crystal & space group & system & theory & remark & result \\
\hline
Na2Ga2GeSe6 & Fdd2 & Al substituting for Ge, 1 in 4 & DFT-LDA & doubtful: the moment doesn't fit the electron count, so bands are partly filled on this k-mesh & net spin moment of the cell 0.679 μB; largest spin moment on one atom 0.059 μB \\
SrIr$_{2}$SnSb & P4/nmm & - & r²SCAN & - & lattice constant a 4.445 Å; lattice constant c 11.09 Å; density 10.79 g/cm³; mean distance to the nearest neighbour 2.786 Å; shortest distance between two atoms 2.599 Å \\
Ag$_{2}$MnCr$_{2}$S$_{6}$ & C2/m & - & HISS & - & calculated band gap 1.0 eV \\
Ti$_{2}$Sn & - & (10$\bar{1}$0) slab, thickness ≈ 8 Å, Pb substituted for the outermost Sn & PBEsol+DMFT & - & largest lasting moment of a d shell in the paramagnet 0.362 μB; largest instantaneous moment of a d shell 1.715 μB; mass enhancement of the quasiparticles 1.329 \\
LaRhSi & P213 & - & rMS-RPBEl & - & density of states within about 0.4 eV of the Fermi level 0.440 states/eV per atom \\
Sn2ZrTeSSe4 & Cm, #8 & - & GGA-PBEsol & - & calculated band gap 0.0 eV \\
TaW$_{3}$S$_{2}$Se$_{6}$ & P$\bar{6}$m2 & neutral point defect S$_{\mathrm{i}}$, 48 atoms per supercell, pure elements as reference & r²SCAN & doubtful: it includes the strain energy of another functional's geometry & formation energy 2.0 eV \\
Pd$_{2}$Ni$_{3}$ & Pm & - & HISS & doubtful: the cells may be in different spin or electronic states, so their differences needn't come from the stated change & net magnetic moment 0.8 μB per atom \\
LaCuGa & P31m & - & r2SCAN+SOC & - & density of states within about 0.4 eV of the Fermi level 0.541 states/eV per atom \\
Ba$_{2}$ZnAsSb & Cmc2$_{1}$ & - & PET-OMat-S (machine-learned potential) & - & elastic Debye temperature 186.3 K \\
InAl$_{2}$ & P$\bar{3}$m1 & point defect Cd$_{\mathrm{Al}}$, 1 in every 18 substituted & DFT-LDA & doubtful: it includes the strain energy of another functional's geometry & substitution energy 0.1 eV \\
CoCu$_{2}$Al$_{3}$(11$\bar{2}$0) surface & P3m1 & film thickness 8.2 Å & EAM (force field) & - & surface energy 1.4 J/m² \\